compound, space group, method, result
sodium plutonium vanadium bromide NaPuVBr₆, P3̄1c, r2SCAN+U+rVV10, magnitude of the Pu spin magnetic moment with spin-orbit coupling 4.65 Bohr magnetons; magnitude of the V spin magnetic moment with spin-orbit coupling 2.58 Bohr magnetons; net spin moment with SOC 7.86 μB per formula unit
BaCoSbO₅, C2/c, r2SCAN+U, magnitude of the Co spin magnetic moment with spin-orbit coupling 2.84 Bohr magnetons